First-principles data

Within DFT-HSE06, the (11-20) surface of K4CdBi2 (R-3m) (12.2 Å film) is found to have a calculated smallest direct gap of 0.769 eV. Within DFT-r2SCAN, Mg6Pt5Ag (P2/m) is found to have a formation energy of -0.79 eV per atom. The (110) face of CuZnBi (F4̄3m) (6.6-Å-thick slab) was studied in BEEF-vdW (remark: doubtful: it includes the strain energy of another functional's geometry), where its surface energy equals 0.45 J/m². Within DFT-PBEsol, PdZn₃ (I4/mmm) is found to have a calculated band gap of 0.00 eV.